CdBaAsF (P4/nmm) by DFT (r2SCAN) → shear modulus 28 GPa, Young's modulus 70 GPa
AlB2-type vanadium diboride (P6/mmm) by DFT (r2SCAN) → shear modulus 256.3 GPa, Young's modulus 597 GPa [measured: Young's modulus 510 GPa]
Ti2AlCsO6 (P-1) by r2SCAN+rVV10 → shear modulus 39.2 GPa, Young's modulus 102 GPa
LaB4C2 (I4/mmm) by DFT (r2SCAN) → shear modulus 207.9 GPa, Young's modulus 476 GPa
YbMnB4 (P4/mmm) by DFT (r2SCAN) → shear modulus 114.7 GPa, Young's modulus 279 GPa
ScGdSb (P4/nmm) by DFT (r2SCAN) → shear modulus 37 GPa, Young's modulus 95 GPa
Ni2ZrHfP2 (P-3m1) by DFT (r2SCAN) → shear modulus 104 GPa, Young's modulus 264 GPa
Tl2CsF6 (Fm-3m), non-spin-polarized by DFT (r2SCAN) → shear modulus 24 GPa, Young's modulus 63 GPa
L12 SnPt3 by DFT-PBE → shear modulus 57 GPa, Young's modulus 157 GPa
Rh3LaB2 (P6/mmm) by DFT (r2SCAN) → shear modulus 98 GPa, Young's modulus 254 GPa
YPdGa2 (Cmcm) by DFT-PBE → shear modulus 48.7 GPa, Young's modulus 125 GPa
NdMnB2O8 (P-1) by r2SCAN+rVV10 → shear modulus 23 GPa, Young's modulus 57 GPa
PdOs5Re4 (Amm2), non-spin-polarized by DFT (r2SCAN) → shear modulus 235 GPa, Young's modulus 589 GPa
Ni3Fe2RbAs2 (R-3m) by DFT (r2SCAN) → shear modulus 22 GPa, Young's modulus 61 GPa
Ir4EuB4 (P42/n) by DFT-PBE → shear modulus 76 GPa, Young's modulus 206 GPa
SnScLi (P63/mmc), non-spin-polarized by DFT (r2SCAN) → shear modulus 51 GPa, Young's modulus 121 GPa
Tl2GeTe3 (P21/c) by r2SCAN+rVV10 → shear modulus 10 GPa, Young's modulus 25 GPa
Sr(ClO2)2 (Ccce) by r2SCAN+rVV10 → shear modulus 21 GPa, Young's modulus 51 GPa
Mg3B5C (P-62m) by DFT-PBE → shear modulus 137 GPa, Young's modulus 319 GPa
YSc2TiN4 (I4/mmm) by DFT (r2SCAN) → shear modulus 162 GPa, Young's modulus 388 GPa
Zn2NiCoLa2 (Pmc21) by DFT-PBE → shear modulus 19.1 GPa, Young's modulus 52 GPa
CuNiHf4 (I422) by DFT-PBE → shear modulus 20 GPa, Young's modulus 56 GPa
Hf2Mo3Ge4 (P21/c) by DFT-PBE → shear modulus 73 GPa, Young's modulus 192 GPa
Ru9Hf (Pmma) by DFT (r2SCAN) → shear modulus 138 GPa, Young's modulus 358 GPa